Pa3UN6 (R3) by DFT-PBE → density 10.95 g/cm³, energy above competing phases 181 meV/atom, cohesive energy 7.33 eV/atom, states at Fermi level 0.60 per eV per atom
Cr4PtCuAu2 (P4/mmm) by DFT-PBE → formation energy 0.00 eV per atom
Tl2PbCdTe4 (I-42m) by r2SCAN+rVV10 → shear modulus 14 GPa, Young's modulus 36 GPa
MnPtAs (F-43m) by DFT-r2SCAN → largest atomic moment 4.02 μB, magnetisation 0.89 T, size of the spin polarisation at Fermi level 51 %, lead of parallel spins over the best other order 108 meV per magnetic atom